First-principles data

crystal, symmetry, system, method, net spin on all the Hf atoms [electrons], net spin on all the O atoms [electrons], net spin on all the W atoms [electrons]
monoclinic HfO2, P21/c, "W on Hf's site, charge +1, spin 1/2, about C1 symmetry", r²SCAN on HSE06 geometries, 0.04, 0.21, 0.75